Calculated properties

| Formula | Space group | System | Method | Remark | Result |
|---|---|---|---|---|---|
| ScAl | Pm-3m | - | PBEsol on rescaled r2SCAN geometries | not checked against measurements | area-normalized bulk ballistic conductance G_bal/A along [111] at 300 K 0.375 ×10¹⁵ S/m² |
| uncovered (-111) face of HfO₂ in the monoclinic phase | - | one impact of a neutral 25 eV O atom, incidence along the surface normal, impact parameter 0.80 Å with respect to O at 1.2 Å depth and 1.59 Å with respect to Hf at 1.2 Å depth, surface temperature 0 K, depth counted downward from the top host atom | r2SCAN molecular dynamics | one trajectory, not a mean | instantaneous penetration depth of the projectile at 19.4 fs 0.67 angstrom; instantaneous penetration depth of the projectile at 23.8 fs 1.16 angstrom; instantaneous penetration depth of the projectile at 40.4 fs 2.72 angstrom; instantaneous penetration depth of the projectile at 70.1 fs 1.60 angstrom; instantaneous penetration depth of the projectile at 105.3 fs 1.22 angstrom; instantaneous penetration depth of the projectile at 218.6 fs 1.66 angstrom |
| a-In-Zn-O (cation ratio In:Zn = 1:3) | - | Zn atom (bonded to 4 O; 2.36 Å from the defect) at interstitial H (charge -1; as a hydroxyl; nearest metals Zn at 2.4 Å, Zn at 2.9 Å, In at 2.9 Å, Zn at 2.9 Å and In at 3.0 Å) | HSE06 on r2SCAN geometries | such values missed their lab check; a learned potential made the glass; it may ionize in a larger cell; metals trap two of the electrons, and in HSE06 such forms are almost never as stable as charge +1; includes a lasting rearrangement of the glass | ⁶⁷Zn quadrupolar coupling constant C_Q 14.5 MHz |
| PSG with a 1:8 P:Si atomic ratio (modeled as Si₃₂P₄O₇₄) | - | reaction P=O + H2 → P(H)-OH of one molecule with one P=O bond, at one 1.46 Å P=O bond of the attacked PO4 unit, selected for low transition-state energy, the doubly bonded O bound to 1 P | transition-state theory on r2SCAN+rVV10 | not checked against measurements; the glass is a bond-switching model; other bonds change too; the highest of 2 saddles; rough, as the saddle's unstable mode wasn't resolved; no tunnelling or back reaction | pre-exponential factor including the ZPE term at 900 °C (log10 of the value in s⁻¹) 10.2 |
| InAlP₂ (P-4m2) with 3.12% of the P sites occupied by S (6.8×10²⁰ cm⁻³) | - | periodically doped ordered alloy, neutral impurities, r2SCAN cell parameters from before doping, excluding SOC | LAK on r2SCAN geometries | the same calculation in HSE06 missed its lab check | calculated host band gap change from the same number of free electrons alone (jellium countercharge, no dopant atoms) 0.001 eV |
| sublimation 1/2 Hf2(C6H15NSi)2(NMe2)4(s) → HfC10H27N3Si(g) (C6H15NSi has SMILES CC[Si]([N-2])(CC)CC) | - | molecular crystal, space group P21/c, Z = 2 in the primitive cell, hypothetical structure based on the Ti analogue | PBE0-D4//rev-vdW-DF2 | the same calculation in rev-vdW-DF2 missed its lab check on differences between like compounds | electronic energy change on sublimation (no vibrational terms) 338.5 kJ/mol; molar sublimation enthalpy Δ_subH_m(298 K) 336.3 kJ/mol |
| amorphous In-Zn oxide (In:Zn = 2:1) | - | O atom (bonded to 2 In and 1 Zn; to 2 In and 2 Zn without the defect; 2.88 Å from the defect) at an O vacancy (charge +2; the missing O was bonded to 3 In; nearest metals In at 2.0 Å, In at 2.3 Å, Zn at 3.3 Å, In at 3.3 Å and In at 3.6 Å) | r2SCAN meta-GGA | not checked against measurements; a learned potential made the glass; the structure isn't a minimum in HSE06; includes a lasting rearrangement of the glass; without the cell's charged background, about 0.2 eV higher per unit of positive charge; with the core hole its sign may differ | initial-state ΔBE(O 1s) vs. the O mean in the defect-free film -0.36 eV; initial-state ΔBE(O 1s) vs. the same atom without the defect -0.23 eV |
| dried amorphous SiO2, with strained, exposed Si and 1.4 free OH per nm² | - | C atom (bonded to O and Co; one of 2 alike) of intact adsorbed CoCp(CO)2, coverage 0.69 per nm² | r2SCAN on r2SCAN+rVV10 geometries | one small patch, and a learned potential made the glass; the surface is metastable, as it has a lower form; at best metastable, as a reacted form is lower | Bader effective charge of carbon in the ground state 1.04 e |
| bare, unpassivated (001) surface of the C54 polymorph of TiSi₂ | - | C atom (bonded to 3 H and O) of intact adsorbed SiMe3(OMe), coverage 0.64 × 10¹⁴ cm⁻² | RPBE ΔSCF on r2SCAN+rVV10 geometries | not checked against measurements; the thin slab distorts; the surface is metastable, as it has a lower form; at best metastable, as a reacted form is lower; a bond of the surface opens | core-level C 1s binding-energy shift (relative to C bonded to 3 H and O in gaseous SiMe3(OMe), after adding the adsorbate-free surface's work function) -1.40 eV |
| wurtzite AlN | P6₃mc | Si–vacancy defect pair (Si_Al–v_Al), charge 0, spin 1, about C1 symmetry, nucleus: Si with 4 N at 1.69 to 1.80 Å, part of the defect, 5.01 Å from the atom with the most spin | HSE06 hybrid DFT | the isotropic part lacks core polarization | ²⁹Si A-tensor principal component of least magnitude 0.29 MHz; ²⁹Si A-tensor principal component of second-largest magnitude 0.84 MHz; largest-magnitude principal value of the ²⁹Si hyperfine tensor 0.93 MHz |
| reaction Co(tmeda)Cl2* → CoCl2* + tmeda* on Co/Si-terminated CoSi(100) precovered with 5.1 CH3 per nm² | - | 1.56 nm² cell, tmeda: tetramethylethylenediamine | rev-vdW-DF2 | this method missed its lab check on clean surfaces' barriers; no saddle was found on the path | proposed-path barrier height above the adsorbed initial state 0.34 eV; E_max(proposed path) − E(gas-phase reactant) -1.60 eV |
| reaction NiCp(NO)(g) + 23/2 O3(g) → Ni(s) + 5 CO2(g) + 1/2 N2(g) + 23/2 O2(g) + 5/2 H2O(g) | - | - | CCSD(T) with measured sublimation enthalpies | - | ΔHr at 298 K -45.98 eV |
| layer of atomic O on the Si-terminated tetragonal MoSi2(112) surface | - | O coverage of 9.7 atoms/nm² | RPBE on rescaled rev-vdW-DF2 geometries | the same calculation in rev-vdW-DF2 missed its lab check on pure metals; the layer reconstructs the surface, and other reconstructions may be lower; metastable, as a structure with another adatom moved lies lower | average adsorption energy per O atom relative to H₂O(g) − H₂(g), negative if exothermic -0.84 eV |
| niobium and nitrogen co-doped monoclinic ZrO₂ (P21/c) with cation-site and anion-site dopant fractions of 6.25% and 3.12% respectively | - | no applied stress, one SQS realization with cell contents Zr₃₀Nb₂O₆₂N₂ | HSE06 on r2SCAN+rVV10 geometries | not checked against measurements | energy of the highest filled state with respect to the polar Pca2_1 phase's, with the anions as the alignment reference -0.04 eV; CBM relative to the polar Pca21 phase's CBM, anion-aligned -0.11 eV |
| 4H-CSi | P6₃mc | vacancy–H defect pair (v_Si–Hᵢ), hexagonal Si site, spin moment 1 μB in charge state 0 and 2 μB in charge state -1 | r2SCAN meta-GGA | may be a broken-symmetry spin state; the spin is unsure; this method missed its lab check | (−1/0) level relative to the valence band maximum 1.05 eV; (−1/0) level's depth below the conduction band minimum 1.56 eV |
| GaN(0001) with OH on 75% and H₂O on 25% of the top-layer Ga atoms | - | reaction O-H* + InMe3 → O-InMe2* + CH4 (first ligand exchange), surface supercell of 1.05 nm² | r2SCAN+rVV10 | other bonds change too; the polar slab has an unscreened field | change in activation energy on including ZPE, with the adsorbed state as the initial state -0.10 eV; zero-point energy correction to the transition-state energy relative to the separated reactants -0.05 eV; zero-point correction to E_ads before reaction 0.04 eV; zero-point vibrational energy (ZPVE) correction to the reaction energy between separated reactants and separated products 0.03 eV |